Simulation summary

Task: estimate the DFT (r2SCAN) result for Ni₂Sc₂GeTe(102) (I-42d) (no spin).
Answer: surface energy 1.54 J/m2

Q: What does r2SCAN+rVV10 give for the (310) surface of MgHg3Se4 (P-43m) (remark: perhaps lowered by a distortion)?
A: The surface energy is 0.35 J/m2.

Task: estimate the r2SCAN+rVV10 result for Hg3ZnAu8O16 (C2).
Answer: shear modulus 42 GPa and Young's modulus 113 GPa

Task: estimate the r2SCAN with the coupling to phonons result for MgNi4H4 (I4/m) (spin-orbit: if heavy).
Answer: Sommerfeld coefficient γ in r2SCAN, with any correction for spin-orbit coupling 9.49 mJ/(mol K²)

Q: What does r2SCAN+U give for ZnMnIn4O8 (F-43m)?
A: The largest atomic moment is 4.13 μB, the magnetisation is 0.00 T and the lead of parallel spins over the best other order is -1 meV per magnetic atom.

Q: What does hybrid DFT (HSE06) give for Be₂GeSiN₄ (Pmc2₁)?
A: The magnetic moment is 0.00 μB/atom.

Q: What does r2SCAN+rVV10 give for Cs₂S₂O₅ (P2₁/m)?
A: The calculated band gap is 3.71 eV.

Q: What does DFT (r2SCAN) give for zinc-blende boron antimonide (temperature: 300, carriers: electrons, doping: 19)?
A: The longitudinal modulus, as AMSET was given it is 227 GPa.

Task: estimate the DFT (r2SCAN) result for Os₃H (R-3c).
Answer: bulk modulus 402 GPa

Task: estimate the DFT (r2SCAN) result for GaNi₂Ho₆ (Immm).
Answer: density 9.15 g/cm³, energy above competing phases 2 meV/atom and states at Fermi level 0.80 per eV per atom

Task: estimate the r2SCAN+U+rVV10 result for CuLuO₃ (P6₃cm).
Answer: formation energy -2.25 eV/atom

In experiments on MgCN2 (R-3m), the formation enthalpy is -61 kcal/mol (298 K).
Q: What does r2SCAN+rVV10 give for MgCN₂ (magnesium cyanamide) (I-42d)?
A: The formation energy is -0.27 eV/atom.

Q: What does DFT (r2SCAN) give for AuHgIn (R-3m)?
A: The shear modulus is 10 GPa and the Young's modulus is 28 GPa.

Q: What does DFT-PBEsol give for Ti3Se4 (P63/m)?
A: The density is 5.25 g/cm³, the energy above competing phases is -36 meV/atom and the states at Fermi level is 0.29 per eV per atom.

Task: estimate the DFT (r2SCAN) result for WSc₃N (Pm-3m).
Answer: magnetic moment 0.22 μB/atom

Task: estimate the r2SCAN+rVV10 result for TeSe₅ (P1).
Answer: volume 28.4 Å³/atom